r2SCAN on r2SCAN+rVV10 geometries gives a surface Ni atom (bonded to 4 Si, and to C of the adsorbate; 0.2 Å above the adsorbate-free surface's top heavy atom) beside intact adsorbed Mo(CO)6 on pristine (010) facet of Pnma NiSi (smallest lattice constant b) (θ = 0.89 nm⁻²) (remark: the thin slab distorts; the surface is metastable, as it has a lower form; at best metastable, as a reacted form is lower; a bond of the surface opens) a ground-state q_Bader(Ni) of -0.22 e and an atoms-in-molecules (AIM) charge on Ni with the core vacancy present and its charge counted of 0.05 e.
rev-vdW-DF2 gives γ-TiAl(110) (Al termination) with a C₂H₅ adlayer (supercell area of 1.37 nm²) (remark: the surface itself rearranges; at best metastable in rev-vdW-DF2; may be far too high, as forms that rebuild the surface were set aside) a surface work function at 9.5 adsorbates/nm² of 3.83 eV and a Δq_Bader per adsorbate (mean, negative for electron gain) at 9.5 nm⁻² of -0.80 e.
PBEsol on r2SCAN geometries gives the anti-phase boundary on the (110) plane in AlNi (Pm3̄m, #221) (displacement vector 1/2[11̄1], after lateral sliding from the ideal structure, 3% compressive strain normal to the plane, including work against that constant stress) (remark: the same calculation in r2SCAN missed its lab check) a fault energy per unit area of 609 mJ/m².
DFT (r2SCAN) gives an O atom (bonded to 1 In and 3 Zn; 3.61 Å from the defect) at interstitial H (charge -1; as a hydroxyl; nearest metals Ga at 2.4 Å, Zn at 2.5 Å, Ga at 3.1 Å, Ga at 3.6 Å and Zn at 3.6 Å) in amorphous InGaZnO₄ with a low mass density of 5.24 g cm⁻³ (remark: such values missed their lab check; a learned potential made the glass; it may ionize in a larger cell; metals trap two of the electrons, and in HSE06 such forms are almost never as stable as charge +1; includes a lasting rearrangement of the glass) a ¹⁷O quadrupolar coupling constant C_Q of -3.23 MHz and an electric-field-gradient (EFG) asymmetry η of 0.67.
rev-vdW-DF2 predicts that Al(CH3)3 adsorbed on Al-terminated RuAl(100) precovered with 1.2 (EtCp) per nm² (supercell area of 1.61 nm²) (remark: this method missed its lab check on clean surfaces; the search may have missed a lower arrangement of the layer) has an energy of adsorption (negative = exothermic) of -1.45 eV.
r2SCAN+rVV10 predicts that vacancy-compensated antipolar Pbca-Hf₀.₅Zr₀.₅O₂ (3.12 cation% La, 3.12 cation% Y, 1.56% of O sites vacant) (no applied stress, one SQS realization with cell contents Hf₁₅Zr₁₅LaYO₆₃) has an ECN of Y of 6.8, a d_mean(Y), bond length of 2.266 Å, an ECN of O of 3.4 and a d_mean(O), bond length of 2.143 Å.
RPBE on rescaled rev-vdW-DF2 geometries gives C in place of one Ni atom in the top plane of the ferromagnetic Ni(111) surface (C moves off-site on relaxation) (remark: the same calculation in rev-vdW-DF2 missed its lab check on pure metals) a substitution energy E_sub with μ_C = E(CH₄) − 2 E(H₂) in the gas phase and μ_Ni from FM bulk Ni of 2.77 eV and an energy of segregation from the corresponding site 4.0 Å deep to this site (negative if favorable) of -0.64 eV.
rev-vdW-DF2 predicts that C₂H₅/Ru(0001) has a net adsorbate charge (Bader partitioning of the electron density) of -0.26 e, a ΔΦ upon adsorption (1 adsorbate per 1.02 nm²) of -0.53 eV and a highest unscaled harmonic adsorbate frequency ω_max of 3022 1/cm.
hybrid DFT (HSE06) gives interstitial H near Si₃N₄-covered polar faces of GaN (5.4 Å into the GaN from interface 2, the N face, (000-1), of GaN against Si3N4, bonded to 1 Ga + 1 N at charge +1, bonded to 3 Ga at charge -1) (remark: one site in one model; a metastable level; the H stays a proton, with its electrons on the stack's own atoms; this method missed its lab check; includes rebonding) a Franck–Condon (vertical) charge transition level, -1 → 0, above the GaN valence band edge of 0.99 eV, an E_rel (q: -1 → 0, after the vertical transition) of 1.04 eV and a ΔQ (0/-1) of 5.8 amu^½ Å.
PBEsol ΔSCF on r2SCAN+rVV10 geometries predicts that a Mo atom (in C6H16MoN3; bonded to 3 N, and to O of the surface) of the adsorbed product of the step O-Mo(NtBu)2(NMe2)* → O-Mo(NtBu)(NMe2)(NH)* + Me2C=CH2 (earlier: Mo(NtBu)2(NMe2)2 binds at O-H and loses NMe2 as HNMe2) on OH-terminated α-cristobalite SiO₂(101) bearing 4.9 single Si–OH groups per square nanometer (θ = 0.61 nm⁻²) (remark: its lab check passed, but had no case like this; its calibration, in a metal, may not carry over; the product may have lower forms; less sure for a transition metal in a compound) has a Mo 3d5/2 binding energy (referenced to the vacuum level of the adsorbate-free surface, calibrated to one measured line) of 236.16 eV.
rev-vdW-DF2 predicts that C₂H₂* dissociation to CHC* + H* over O-precovered (13.7 nm⁻²), Al-terminated θ-CuAl₂(001) (supercell area of 1.46 nm²) (remark: this method missed its lab check on clean surfaces' barriers; the surface itself rearranges; the layer rearranges into a lower form than its reference; the layer has a lower arrangement that the search missed; counts from the reactant's rearranged layer; may include a further rebuilding of the surface) has a transition-state energy relative to the separately adsorbed products of 2.11 eV.
DFT (r2SCAN) predicts that the Σ3 (110) twist grain boundary in diamond-cubic C (remark: from thin grains and few k-points, so it can be tenths of an eV off) has a highest occupied state energy referenced to the bulk valence-band maximum of -0.12 eV and a lowest unoccupied level with respect to the bulk conduction band bottom of -0.13 eV.